Within HSE06+D3(BJ)//r2SCAN+rVV10, Sb_4 cluster on the bare buckled-dimer Ge(100) surface in its p(2×2) cell (most favorable adsorption geometry found, cluster unreacted with the surface) (remark: the same calculation in r2SCAN+rVV10 missed its lab check; may include a change of the surface itself; the intact adatom is only metastable) is found to have an Eb/n relative to isolated adatoms (positive = attractive) of 0.68 eV.

Within optB88-vdW//rev-vdW-DF2, CH3C(C)(CH3)NH2(ads) → CH3C(C)CH3(ads) + NH2(ads) on W(110) (remark: the same calculation in rev-vdW-DF2 missed its lab check) is found to have a barrier height from the adsorbed reactant to the transition state of 0.82 eV.

C on Al's site next to a vacancy of O in α-Al2O3 (R-3c) (net spin 1 μB at charge 0 and 2 μB at charge -1) was studied in HISS (remark: it has rearranged away from the named sites; one charge is never the lowest (negative U); the same atoms are lower as another defect; the carrier changes its orbital on the way; one vibration describes it poorly; from an extrapolated curve; such barriers missed their lab check, and real ones can be far lower), where its classical activation energy for electron capture at charge 0, from the CC diagram equals 0.04 eV.

an unsupported 6-cation-layer Hf0.5Zr0.5O2 (110) slab cleaved from the tetragonal P42/nmc phase (indexed with a = 3.6 Å, b = 3.6 Å, c = 5.2 Å, Hf and Zr on alternating planes, each surface with 2 × (2 F in place of one O) per 26 Å²) was studied in HSE06 on r2SCAN+rVV10 geometries (remark: not checked against measurements; the bare film is only metastable; it may have no barrier to the lower form; only metastable), where its E_sub per substitution of 2 F for one O on the pristine slab, using HF and producing H2O (negative when energetically favoured) equals -2.598 eV and its ionization energy shift with respect to the bare film (referenced to the bulk band edge, average of both faces) equals 0.20 eV.

Within r2SCAN ΔSCF on r2SCAN+rVV10 geometries, a C atom (in C5H2F6O2; bonded to O and 2 C, and to Ge of the surface) of reacted hexafluoroacetylacetone (enol) (inserted into a surface Ge-Si bond) on Si0.5Ge0.5(100), with OH on each dimer's Si and H on its Ge, on alternate sides of the row (coverage 0.82 per nm²) (remark: not checked against measurements; one random arrangement of the alloy; other products may be lower) is found to have a C 1s binding energy shift relative to C bonded to O and 2 C in gas-phase Hhfac (heavy-atom neighbors at 1.23, 1.43 and 1.54 Å) of -3.31 eV, an initial-state part of the C 1s shift (relative to C bonded to O and 2 C in gaseous Hhfac, 1.23, 1.43 and 1.54 Å from its heavy neighbours) of -0.97 eV and a final-state (screening) part of the C 1s shift (relative to C bonded to O and 2 C in gaseous Hhfac, 1.23, 1.43 and 1.54 Å from its heavy neighbours) of -2.34 eV.

hydrolysis of the Si–O bond in the SiO2 cluster model SiF3-OSiH3 by H2O in aqueous solution (associative reaction in pure water with 4 more waters included explicitly) was studied in LC-ωPBE-D3(BJ)/SMD//B3LYP-D4 (remark: this method missed its lab check; the change with temperature is unreliable), where its log10 k (Eyring, per bond, k in s⁻¹, 80 °C, pure water) equals 5.8 and its log10 k (Eyring, per bond, k in s⁻¹, 160 °C, pure water) equals 5.6.

Zn-for-Pd substitution in amorphous Pd80Si20 (mean across local environments, one per site) was studied in RPBE on r2SCAN geometries (remark: not checked against measurements; a learned potential made the glass; some hops end in hardly any well; only 2 sites gave a value; sites were chosen for an easy hop of the host's atom), where its vacancy exchange barrier with a neighboring Pd vacancy equals 0.13 eV.

Within r2SCAN+rVV10//rev-vdW-DF2, adsorbed Al(CH3)2 on Al3Sc(111) (mixed Al/Sc termination, Cl precoverage 8.6 nm⁻²) (1.16 nm² of surface per periodic cell) (remark: the same calculation in rev-vdW-DF2 missed its lab check on clean surfaces; the layer rearranges into a higher form than its reference, and a lower one may exist; it binds differently on the clean surface) is found to have a change in adsorption energy relative to the clean surface (positive = weaker binding) of 0.27 eV.